Computed values

Within r²SCAN, NaAs (space group P2$_{1}$/c) is found to have a shear modulus of 16 GPa and a Young's modulus of 40 GPa.